Simulation summary

ordered GeTe0.5Se0.5 (100) surface [Pmc21], a half-occupied layer of GeTe termination above GeSe
functional: r²SCAN+rVV10
direction-averaged surface stress (tensile positive): 0.8 N/m